DFT results

Q: What does ωB97M-V/C-PCM//B3LYP-D4 give for H₃PO₄-mediated Si–O cleavage in the SiF₃-OAs(OH)₂ model of arsenic-doped oxide in aqueous solution (1 M etchant, 3 more waters treated explicitly, associative channel) (remark: this method missed its lab check)?
A: The G(reactant complex) − G(separated reactants) at 25 °C is 16.1 kJ mol⁻¹, the G_rel of the 1st TS (forming Si–O bond, 25 °C, zero at separated reactants) is 24.6 kJ mol⁻¹, the G_rel of the 1st intermediate (adduct, T = 25 °C, referenced to separated reactants) is 16.7 kJ mol⁻¹, the Gibbs free energy of TS2 (Si–O bond formation) relative to the separated reactants at 25 °C is 37.0 kJ mol⁻¹, the relative free energy at 25 °C of the adduct formed as the second intermediate, with the sum of the isolated reactants set to zero is 27.3 kJ mol⁻¹ and the Gibbs free energy change for forming the third intermediate (adduct) from the isolated reactants at 25 °C is 29.7 kJ mol⁻¹.

Task: estimate the LC-ωPBE-D3(BJ)/SMD//B3LYP-D4 result for the aqueous cleavage of the Ge-O bond of GeH(GeH3)2-OH (a cluster model of germanium) by F⁻ (1 M etchant, 3 more waters treated explicitly, associative channel) (remark: this method missed its lab check).
Answer: G(reactant complex) − G(separated reactants) at 25 °C 28.4 kJ mol⁻¹, G_rel of the 1st intermediate (adduct, T = 25 °C, referenced to separated reactants) 52.3 kJ mol⁻¹, relative free energy at 25 °C of the adduct formed as the second intermediate, with the sum of the isolated reactants set to zero 81.4 kJ mol⁻¹ and G_rel of the product complex (25 °C, reference: infinitely separated reactants) 52.4 kJ mol⁻¹

Q: What does r2SCAN-D4/SMD//B3LYP-D4 give for Si-Si bond cleavage in SiH₂(OH)-SiH(SiH₃)₂ (a cluster model of silicon) by HF₂⁻ in aqueous solution (1 M etchant, 3 more waters treated explicitly, associative channel) (remark: this method missed its lab check)?
A: The G(reactant complex) − G(separated reactants) at 25 °C is 13.2 kJ mol⁻¹, the G_rel of the 1st TS (forming Si–F bond, 25 °C, zero at separated reactants) is 45.7 kJ mol⁻¹, the G_rel of the 1st intermediate (adduct, T = 25 °C, referenced to separated reactants) is 29.0 kJ mol⁻¹, the ΔG(TS2, Si–Si cleavage) vs. separated reactants at 25 °C is 42.0 kJ mol⁻¹, the free energy of intermediate 2, with the bond cleaved and a new group on the centre, relative to the isolated reactants at 25 °C is 28.5 kJ mol⁻¹ and the free energy of the H-transfer transition state TS3 relative to the isolated reactants at 25 °C is 25.4 kJ mol⁻¹.

Q: What does LC-ωPBE-D3(BJ)/SMD//B3LYP-D4 give for H₃PO₄ attack on a Si(OSiH₃)₂(OH)-OSiH₃ cluster representing SiO₂ with Si–O bond rupture in aqueous medium (1 M etchant, 3 more waters treated explicitly, associative channel) (remark: this method missed its lab check)?
A: The G(reactant complex) − G(separated reactants) at 25 °C is 24.0 kJ mol⁻¹, the ΔG(separated reactants → intermediate adduct) at 25 °C is 70.8 kJ mol⁻¹, the ΔG of TS2 vs. separated reactants (Si–O cleavage, 25 °C) is 75.0 kJ mol⁻¹ and the G_rel of the product complex (25 °C, reference: infinitely separated reactants) is 31.7 kJ mol⁻¹.

Task: estimate the LC-ωPBE-D3(BJ)/SMD//B3LYP-D4 result for OH⁻-induced rupture of the Si–H bond of SiHF₂-H in aqueous media (1 M etchant, 3 more waters treated explicitly, associative channel) (remark: this method missed its lab check).
Answer: G(reactant complex) − G(separated reactants) at 25 °C 32.5 kJ mol⁻¹, G_rel of the 1st intermediate (adduct, T = 25 °C, referenced to separated reactants) -58.3 kJ mol⁻¹, ΔG of TS2 vs. separated reactants (Si–H cleavage, 25 °C) 26.3 kJ mol⁻¹, free energy of intermediate 2, with the bond cleaved and a new group on the centre, relative to the isolated reactants at 25 °C 19.8 kJ mol⁻¹ and G_rel of the product complex (25 °C, reference: infinitely separated reactants) -145.0 kJ mol⁻¹

Task: estimate the PBE0-D3(BJ)/SMD//B3LYP-D4 result for Ge-O bond breaking by HF₂⁻(aq) in GeO₂ modeled as a Ge(OH)₃-OGe(OH)₃ cluster (1 M etchant, 3 more waters treated explicitly, associative channel) (remark: this method missed its lab check).
Answer: G(reactant complex) − G(separated reactants) at 25 °C -6.5 kJ mol⁻¹, G_rel of the 1st TS (forming Ge–F bond, 25 °C, zero at separated reactants) 14.7 kJ mol⁻¹, G_rel of the 1st intermediate (adduct, T = 25 °C, referenced to separated reactants) 8.3 kJ mol⁻¹, G(TS2) − G(separated reactants) for H transfer at 25 °C 11.3 kJ mol⁻¹, relative free energy at 25 °C of the adduct formed as the second intermediate, with the sum of the isolated reactants set to zero 13.0 kJ mol⁻¹ and G(TS3, Ge-O breaking) − ΣG(isolated reactants) at 25 °C 17.2 kJ mol⁻¹

Task: estimate the PBE0-D3(BJ)/SMD//B3LYP-D4 result for H₃PO₄ attack on SiF₃-OH in water with cleavage of the Si-O bond (1 M etchant, 3 more waters treated explicitly, associative channel) (remark: this method missed its lab check).
Answer: G(reactant complex) − G(separated reactants) at 25 °C 10.2 kJ mol⁻¹, G_rel of the 1st intermediate (adduct, T = 25 °C, referenced to separated reactants) 8.4 kJ mol⁻¹, Gibbs free energy of TS2 (Si–O bond formation) relative to the separated reactants at 25 °C 33.5 kJ mol⁻¹, relative free energy at 25 °C of the adduct formed as the second intermediate, with the sum of the isolated reactants set to zero 23.0 kJ mol⁻¹, Gibbs free energy change for forming the third intermediate (adduct) from the isolated reactants at 25 °C 16.2 kJ mol⁻¹ and Gibbs free energy of the fourth transition state (Si-O bond cleavage) relative to the separated reactants at 25 °C 39.2 kJ mol⁻¹

Q: What does ωB97M-V/C-PCM//B3LYP-D4 give for the aqueous cleavage of the Si-N bond of Si(OH)3-NH2 (a cluster model of silicon nitride) by water (helped by NH4⁺) (1 M etchant, 3 more waters treated explicitly, associative channel) (remark: this method missed its lab check)?
A: The G(reactant complex) − G(separated reactants) at 25 °C is 26.9 kJ mol⁻¹, the Gibbs energy of activation for TS1 measured from the separated reactants (Si-O formation and H transfer, 25 °C) is 41.4 kJ mol⁻¹, the G_rel of the 1st intermediate (adduct, T = 25 °C, referenced to separated reactants) is 33.8 kJ mol⁻¹, the Gibbs free energy change from the isolated reactants to the second transition state (involving 2 H transfers) at 25 °C is 33.5 kJ mol⁻¹, the relative free energy at 25 °C of the adduct formed as the second intermediate, with the sum of the isolated reactants set to zero is 0.1 kJ mol⁻¹ and the G(TS3, Si-N breaking) − ΣG(isolated reactants) at 25 °C is 6.8 kJ mol⁻¹.

Task: estimate the r2SCAN-D4/SMD//B3LYP-D4 result for hydrolysis of Ge(SiH₃)(OH)₂–SiH₃ (a cluster mimicking SiGe) at the Ge–Si bond promoted by NH₃(aq) (1 M etchant, 3 more waters treated explicitly, associative channel) (remark: this method missed its lab check).
Answer: G(reactant complex) − G(separated reactants) at 25 °C 7.7 kJ mol⁻¹, G_rel of the 1st intermediate (adduct, T = 25 °C, referenced to separated reactants) 40.8 kJ mol⁻¹, free energy of intermediate 2, with the bond cleaved and a new group on the centre, relative to the isolated reactants at 25 °C 96.8 kJ mol⁻¹, free energy of the H-transfer transition state TS3 relative to the isolated reactants at 25 °C 91.9 kJ mol⁻¹ and G_rel of the product complex (25 °C, reference: infinitely separated reactants) -12.7 kJ mol⁻¹

Q: What does r2SCAN-D4/SMD//B3LYP-D4 give for the aqueous cleavage of the Si-O bond of Si(OH)2-O in the ring Si(OH)2O(Si(OH)2O)3 (a cluster model of SiO2) by F⁻ (1 M etchant, 3 more waters treated explicitly, associative channel) (remark: this method missed its lab check)?
A: The G(reactant complex) − G(separated reactants) at 25 °C is -29.8 kJ mol⁻¹, the G_rel of the 1st TS (forming Si–F bond, 25 °C, zero at separated reactants) is 8.5 kJ mol⁻¹, the ΔG(separated reactants → intermediate adduct) at 25 °C is -7.4 kJ mol⁻¹, the ΔG of TS2 vs. separated reactants (Si–O cleavage, 25 °C) is 23.5 kJ mol⁻¹ and the G_rel of the product complex (25 °C, reference: infinitely separated reactants) is -12.8 kJ mol⁻¹.

Task: estimate the PBE0-D3(BJ)/SMD//B3LYP-D4 result for aqueous Si–N bond cleavage in Si(OH)₃-NHSi(OH)₃ (Si3N4 cluster model) by H2O with the assistance of H₃PO₄ (1 M etchant, 3 more waters treated explicitly, associative channel) (remark: this method missed its lab check).
Answer: G(reactant complex) − G(separated reactants) at 25 °C 9.6 kJ mol⁻¹, G_rel of the 1st TS (forming Si–O bond, 25 °C, zero at separated reactants) 43.2 kJ mol⁻¹, ΔG(separated reactants → intermediate adduct) at 25 °C 21.6 kJ mol⁻¹ and G_rel of the product complex (25 °C, reference: infinitely separated reactants) -47.6 kJ mol⁻¹

Task: estimate the ωB97M-V/C-PCM//B3LYP-D4 result for HF attack on an YCl₂(H₂O)-OY(OH)₂(H₂O) cluster representing Y₂O₃ with Y–O bond rupture in aqueous medium (with 3 extra explicit water molecules and 1 M etchant, route where the new group first attaches to the metal) (remark: this method missed its lab check; includes the metal's uptake of water; the metal may hold too few waters; forms with a further bridge, which can be much lower, were left out).
Answer: G(reactant complex) − G(separated reactants) at 25 °C -157.0 kJ mol⁻¹, G_rel of the 1st TS (forming Y–F bond, 25 °C, zero at separated reactants) -141.6 kJ mol⁻¹, G(first intermediate) − G(separated reactants) at 25 °C (intermediate with the bond intact and a new non-water group on the metal) -180.3 kJ mol⁻¹, Gibbs free energy change from the isolated reactants to the second transition state (involving 2 H transfers) at 25 °C -126.9 kJ mol⁻¹, Gibbs free energy change at 25 °C from the separated reactants to the second intermediate, with the bond intact and a new non-water ligand on the metal center -111.2 kJ mol⁻¹ and G(TS3, Y-O breaking) − ΣG(isolated reactants) at 25 °C -100.2 kJ mol⁻¹

Task: estimate the PBE0-D3(BJ)/SMD//B3LYP-D4 result for Si-O bond breaking by OH⁻(aq) in SiO₂ modeled as a Si(OSiH₃)₂(OCH₃)-OSiH₃ cluster (1 M etchant, 3 more waters treated explicitly, associative channel) (remark: this method missed its lab check).
Answer: G(reactant complex) − G(separated reactants) at 25 °C 38.5 kJ mol⁻¹, G_rel of the 1st TS (forming Si–O bond, 25 °C, zero at separated reactants) 61.8 kJ mol⁻¹, ΔG(separated reactants → intermediate adduct) at 25 °C 10.4 kJ mol⁻¹, ΔG of TS2 vs. separated reactants (Si–O cleavage, 25 °C) 36.8 kJ mol⁻¹ and G_rel of the product complex (25 °C, reference: infinitely separated reactants) -10.6 kJ mol⁻¹

Q: What does ωB97M-V/SMD//B3LYP-D4 give for the aqueous cleavage of the Si-Ge bond of SiF3-GeH3 (a cluster model of SiGe) by water (3 further explicit waters, in pure water, associative path) (remark: this method missed its lab check)?
A: The G(reactant complex) − G(separated reactants) at 25 °C is 21.3 kJ mol⁻¹, the Gibbs energy of activation for TS1 measured from the separated reactants (Si-O formation and H transfer, 25 °C) is 52.7 kJ mol⁻¹, the ΔG(separated reactants → intermediate adduct) at 25 °C is 16.1 kJ mol⁻¹, the ΔG(TS2, Si–Ge cleavage + 2 H transfers) vs. separated reactants at 25 °C is 76.2 kJ mol⁻¹ and the G_rel of the product complex (25 °C, reference: infinitely separated reactants) is -73.5 kJ mol⁻¹.

Q: What does LC-ωPBE-D3(BJ)/SMD//B3LYP-D4 give for the aqueous cleavage of the Si-C bond of Si(OH)3-CH2SiH3 (a cluster model of SiC or SiCO) by water (helped by NH3) (1 M etchant, 3 more waters treated explicitly, associative channel) (remark: this method missed its lab check)?
A: The G(reactant complex) − G(separated reactants) at 25 °C is 14.7 kJ mol⁻¹, the Gibbs energy of activation for TS1 measured from the separated reactants (Si-O formation and H transfer, 25 °C) is 65.4 kJ mol⁻¹, the ΔG(separated reactants → intermediate adduct) at 25 °C is 62.1 kJ mol⁻¹, the relative free energy of TS2 at 25 °C (Si-C cleavage and H transfer, separated reactants taken as zero) is 147.2 kJ mol⁻¹ and the G_rel of the product complex (25 °C, reference: infinitely separated reactants) is -63.1 kJ mol⁻¹.

Task: estimate the r2SCAN-D4/SMD//B3LYP-D4 result for the cleavage by aqueous HF of the Sn–N bond in a Sn(OH)₃-NHSn(OH)₃ cluster modeling the oxidized surface of tin nitride (with 3 extra explicit water molecules and 1 M etchant, route where the new group first attaches to the metal) (remark: this method missed its lab check; includes the metal's uptake of water; the metal may hold too few waters; forms with a further bridge, which can be much lower, were left out).
Answer: G(reactant complex) − G(separated reactants) at 25 °C -103.5 kJ mol⁻¹, relative free energy of the first TS at 25 °C (Sn–F formation, Sn–O rupture and H transfer, separated reactants taken as zero) -87.2 kJ mol⁻¹, free energy at 25 °C of the intermediate with the bond unbroken and a new non-aqua ligand on the metal centre, relative to the isolated reactants -132.4 kJ mol⁻¹, ΔG of TS2 vs. separated reactants (Sn–N cleavage, 25 °C) -75.6 kJ mol⁻¹ and G_rel of the product complex (25 °C, reference: infinitely separated reactants) -132.3 kJ mol⁻¹

Q: What does ωB97M-V/SMD//B3LYP-D4 give for aqueous Si–N bond cleavage in Si(NHSiH₃)₂F-NHSiH₃ (Si3N4 cluster model) by H2O with the assistance of HF (1 M etchant, 3 more waters treated explicitly, associative channel) (remark: this method missed its lab check)?
A: The G(reactant complex) − G(separated reactants) at 25 °C is 30.2 kJ mol⁻¹, the G_rel of the 1st TS (forming Si–O bond, 25 °C, zero at separated reactants) is 50.5 kJ mol⁻¹, the G_rel of the 1st intermediate (adduct, T = 25 °C, referenced to separated reactants) is 45.0 kJ mol⁻¹, the Gibbs free energy change from the isolated reactants to the second transition state (involving 2 H transfers) at 25 °C is 58.5 kJ mol⁻¹, the relative free energy at 25 °C of the adduct formed as the second intermediate, with the sum of the isolated reactants set to zero is 18.8 kJ mol⁻¹ and the Gibbs free energy change for forming the third intermediate (adduct) from the isolated reactants at 25 °C is 21.9 kJ mol⁻¹.

Q: What does ωB97M-V/SMD//B3LYP-D4 give for the aqueous cleavage of the Si-O bond of Si(OH)2-O in the ring Si(OH)2O(SiH2O)2 (a cluster model of strained SiO2) by water (helped by H3PO4) (3 further explicit waters, etchant at 1 mol/L, associative path) (remark: this method missed its lab check)?
A: The G(reactant complex) − G(separated reactants) at 25 °C is 28.0 kJ mol⁻¹, the G_rel of the 1st TS (forming Si–O bond, 25 °C, zero at separated reactants) is 67.3 kJ mol⁻¹, the G_rel of the 1st intermediate (adduct, T = 25 °C, referenced to separated reactants) is 64.9 kJ mol⁻¹, the relative free energy at 25 °C of the adduct formed as the second intermediate, with the sum of the isolated reactants set to zero is 71.4 kJ mol⁻¹, the free energy of the third transition state (Si-O bond breaking with hydrogen transfer) with respect to the isolated reactants at 25 °C is 83.0 kJ mol⁻¹ and the G_rel of the product complex (25 °C, reference: infinitely separated reactants) is 14.6 kJ mol⁻¹.

Q: What does LC-ωPBE-D3(BJ)/SMD//B3LYP-D4 give for H₂O₂-induced Ge–Ge bond oxidation in a Ge(GeH₃)₃-GeH₃ cluster modeling elemental Ge under aqueous conditions (concerted oxidation with 3 additional explicit waters, etchant concentration 1 mol L⁻¹) (remark: this method missed its lab check)?
A: The G(reactant complex) − G(separated reactants) at 25 °C is 24.9 kJ mol⁻¹, the Gibbs energy of the transition state relative to the separated reactants (2 Ge-O bonds form, Ge-Ge breaks, O-O breaks and H transfer, 25 °C) is 210.9 kJ/mol and the G_rel of the product complex (25 °C, reference: infinitely separated reactants) is -318.3 kJ mol⁻¹.

Task: estimate the ωB97M-V/C-PCM//B3LYP-D4 result for HBr attack on a GaCl₂(H₂O)-PH₂ cluster representing GaP with Ga–P bond rupture in aqueous medium (3 additional explicit water molecules, 1 M preassociated etchant, incoming ligand binds to the metal first) (remark: this method missed its lab check; includes the metal's uptake of water; the metal may hold too few waters).
Answer: G(reactant complex) − G(separated reactants) at 25 °C 10.4 kJ mol⁻¹, ΔG‡ of the first step (H transfer) measured from the separated reactants at 25 °C 38.9 kJ mol⁻¹, Gibbs energy of the first intermediate relative to the separated reactants (with the bond whole and no new group other than water on the metal, 25 °C) 4.5 kJ/mol, Gibbs free energy of TS2 (Ga–Br bond formation) relative to the separated reactants at 25 °C 4.4 kJ mol⁻¹, Gibbs free energy change at 25 °C from the separated reactants to the second intermediate, with the bond intact and a new non-water ligand on the metal center -22.8 kJ mol⁻¹ and G_rel of the product complex (25 °C, reference: infinitely separated reactants) -35.1 kJ mol⁻¹

Task: estimate the ωB97M-V/C-PCM//B3LYP-D4 result for the reaction Si(OH)₃-OH + HF + H₃O⁺ (Si–O cleavage, aq) (associative reaction path, 1 M etchant as a preformed complex, 3 added explicit waters) (remark: this method missed its lab check).
Answer: G(reactant complex) − G(separated reactants) at 25 °C 24.9 kJ mol⁻¹, Gibbs free energy of the first transition state (Si-F bond formation and 3 H transfers) relative to the separated reactants at 25 °C 66.6 kJ mol⁻¹, ΔG(separated reactants → intermediate adduct) at 25 °C 15.7 kJ mol⁻¹, ΔG of TS2 vs. separated reactants (Si–O cleavage, 25 °C) 19.2 kJ mol⁻¹ and G_rel of the product complex (25 °C, reference: infinitely separated reactants) -7.0 kJ mol⁻¹

Task: estimate the LC-ωPBE-D3(BJ)/SMD//B3LYP-D4 result for the aqueous cleavage of the Si-Cl bond of SiH(SiH3)2-Cl (a cluster model of silicon after a halogen's etch) by HF (3 further explicit waters, etchant at 1 mol/L, associative path) (remark: this method missed its lab check).
Answer: G(reactant complex) − G(separated reactants) at 25 °C 28.1 kJ mol⁻¹, Gibbs free energy of the first transition state (Si-F bond formation and 2 H transfers) relative to the separated reactants at 25 °C 34.4 kJ mol⁻¹, ΔG(separated reactants → intermediate adduct) at 25 °C 8.4 kJ mol⁻¹ and G_rel of the product complex (25 °C, reference: infinitely separated reactants) -2.7 kJ mol⁻¹

Q: What does LC-ωPBE-D3(BJ)/SMD//B3LYP-D4 give for the aqueous cleavage of the Ti-N bond of Ti(OH)3-NHTi(OH)3 (a cluster model of the oxidised surface of a nitride of Ti) by Cl⁻ (3 further explicit waters, etchant at 1 mol/L, a path on which the metal first binds the new group) (remark: this method missed its lab check; includes the metal's uptake of water; the metal may hold too few waters; forms with a further bridge, which can be much lower, were left out)?
A: The G(reactant complex) − G(separated reactants) at 25 °C is -17.9 kJ mol⁻¹, the G_rel of the 1st TS (forming Ti–Cl bond, 25 °C, zero at separated reactants) is 56.5 kJ mol⁻¹, the G(first intermediate) − G(separated reactants) at 25 °C (intermediate with the bond intact and a new non-water group on the metal) is 43.6 kJ mol⁻¹, the Gibbs free energy change from the isolated reactants to the second transition state (involving 2 H transfers) at 25 °C is 102.2 kJ mol⁻¹, the Gibbs free energy change at 25 °C from the separated reactants to the second intermediate, with the bond intact and a new non-water ligand on the metal center is -15.4 kJ mol⁻¹ and the G(TS3, Ti-N breaking) − ΣG(isolated reactants) at 25 °C is 15.0 kJ mol⁻¹.

Q: What does PBE0-D3(BJ)/SMD//B3LYP-D4 give for B-O bond breaking by OH⁻(aq) in B₂O₃ modeled as a B(OH)₂-OB(OH)₂ cluster (1 M etchant, 3 more waters treated explicitly, associative channel) (remark: this method missed its lab check)?
A: The G(reactant complex) − G(separated reactants) at 25 °C is -16.2 kJ mol⁻¹, the Gibbs energy of activation for TS1 measured from the separated reactants (B-O formation and H transfer, 25 °C) is 26.0 kJ mol⁻¹, the ΔG(separated reactants → intermediate adduct) at 25 °C is -21.4 kJ mol⁻¹, the ΔG of TS2 vs. separated reactants (B–O cleavage, 25 °C) is 21.1 kJ mol⁻¹ and the G_rel of the product complex (25 °C, reference: infinitely separated reactants) is -24.5 kJ mol⁻¹.